First-principles data

[band alignment in G0W0 (on r2SCAN's bands)] CsLa2I7 (space group Cmmm), (130) surface (remark: about 0.5 eV less on a face of like energy; the crystal distorts in a learned potential): IP (G0W0) = 7.60 eV, depth of the G0W0 quasiparticle conduction band edge below the vacuum level = 3.72 eV, E_v(rutile TiO2) − E_v at the G0W0 level = -0.58 eV, lower of the G0W0 electron and hole injection barriers from rutile TiO2 = -0.58 eV
[band alignment in G0W0 (on r2SCAN's bands)] ZnAlON(110) slab (space group Pmn21, no. 31): IP (G0W0) = 7.52 eV, EA (G0W0, most stable surface) = 3.18 eV
[band alignment in G0W0 (on r2SCAN's bands)] In2AlSb3(116) slab (space group I-4m2, no. 119): IP (G0W0) = 5.35 eV, EA (G0W0, most stable surface) = 4.39 eV
[G0W0@r2SCAN, with the vacuum from r2SCAN] cubic lead hafnate(100) slab (space group Pm-3m, no. 221): IP (G0W0) = 6.29 eV, depth of the G0W0 quasiparticle conduction band edge below the vacuum level = 2.57 eV
[band alignment in G0W0 (on r2SCAN's bands)] BeSnAsP(010) slab (space group Cc, no. 9): IP (G0W0) = 5.81 eV, EA (G0W0, most stable surface) = 4.23 eV
[band alignment in G0W0 (on r2SCAN's bands)] Tl2Hf(BO3)2(0001) slab (space group R-3m, no. 166): IP (G0W0) = 6.43 eV, EA (G0W0, most stable surface) = 0.87 eV
[band alignment in G0W0 (on r2SCAN's bands)] B2S2O9 (space group C2), (001) surface: IP (G0W0) = 12.05 eV, EA (G0W0, most stable surface) = 1.02 eV
[band alignment in G0W0 (on r2SCAN's bands)] Bi4SiTe7(0001) slab (space group P-3m1, no. 164): IP (G0W0) = 5.56 eV, EA (G0W0, most stable surface) = 4.59 eV
[band alignment in G0W0 (on r2SCAN's bands)] MgGa2SnN4(110) slab (space group I-42m, no. 121) (remark: from the mean of two faces 1.2 eV apart): IP (G0W0) = 6.73 eV, depth of the G0W0 quasiparticle conduction band edge below the vacuum level = 4.07 eV, G₀W₀ band-edge margin for HER at pH 7 = -0.04 eV, E(O2/H2O) − E_VBM (G0W0, pH 7) = 1.47 eV, lesser of the water reduction and oxidation margins at pH 7 from G_0W_0 band edges of the most stable face = -0.04 eV
[band alignment in G0W0 (on r2SCAN's bands)] GaAlN2(10-10) slab (space group P3m1, no. 156): IP (G0W0) = 7.19 eV, EA (G0W0, most stable surface) = 2.45 eV
[band alignment in G0W0 (on r2SCAN's bands)] Tl2ZrBr6(0001) slab (space group R-3, no. 148): IP (G0W0) = 8.21 eV, EA (G0W0, most stable surface) = 3.70 eV
[band alignment in G0W0 (on r2SCAN's bands)] Sr5Bi3N(100) slab (space group I4/mcm, no. 140): IP (G0W0) = 3.49 eV, depth of the G0W0 quasiparticle conduction band edge below the vacuum level = 2.44 eV
[band alignment in G0W0 (on r2SCAN's bands)] NaSmSe2 (space group R-3m), (10-14) surface (remark: about 1.7 eV less on a face of like energy; 4f levels left out): IP (G0W0) = 6.21 eV, depth of the G0W0 quasiparticle conduction band edge below the vacuum level = 2.93 eV, E(O2/H2O) − E_VBM (G0W0, pH 7) = 0.95 eV, lesser of the water reduction and oxidation margins at pH 7 from G_0W_0 band edges of the most stable face = 0.95 eV
[band alignment in G0W0 (on r2SCAN's bands)] Cs3Te2S (space group P-62m), (11-20) surface (remark: about 0.7 eV more on a face of like energy): IP (G0W0) = 4.03 eV, EA (G0W0, most stable surface) = 1.60 eV
[band alignment in G0W0 (on r2SCAN's bands)] β-Zn2V2O7 (space group C2/m), (110) surface (remark: about 0.7 eV more on a face of like energy): IP (G0W0) = 8.44 eV, EA (G0W0, most stable surface) = 4.68 eV
[band alignment in G0W0 (on r2SCAN's bands)] SmBi2O4Br(001) slab (space group P4/mmm, no. 123) (remark: 4f levels left out): IP (G0W0) = 8.00 eV, EA (G0W0, most stable surface) = 5.42 eV